DFT results

Formula, Symmetry, System, Method, Remark, Result, experimental value
MnCu2Zn6, C2/m, "(010) surface, 7.6 Å film", DFT (r2SCAN), not the ground state, largest local spin magnetic moment μ_spin 4.130 μ_B, -
Ga2AlN3, C2221, "neutral Ga vacancy (site 1 of 2), 48-atom cell", DFT (r2SCAN), -, mean radial displacement of the defect's first coordination shell (positive outward) 0.176 angstrom; maximum atomic displacement in the host lattice 0.180 angstrom, -
TaNb2MoS8, Pmm2, -, OFR2, -, density of states within about 0.4 eV of the Fermi energy 0.570 states/eV per atom, -
V3Si2, P4/mbm, "(100) facet, 9.5 Å thick", DFT (PBEsol), -, specific surface energy 2.8 J/m^2, -
NbPdSi, Pnma, -, HISS, -, density of states within about 0.4 eV of the Fermi energy 0.403 states/eV per atom, -
CeCu2Si2, I4/mmm, "(100) surface, 6.0 Å film", DFT (PBEsol), -, density of states within about 0.2 eV of the Fermi energy 2.133 states/eV per atom, -
Zn2Ga3Al3, Immm, -, DFT (r2SCAN), -, heat of formation 0.1 eV/atom, -
Mn3GaN (manganese gallium nitride), Pm-3m, -, DFT (r2SCAN), -, density of states within about 0.4 eV of the Fermi energy 0.737 states/eV per atom; spin polarization near the Fermi level -35.76 %; largest local spin magnetic moment μ_spin 2.866 μ_B, "ordered moment 2.34 μB (cubic, for Mn, 4.2 K)"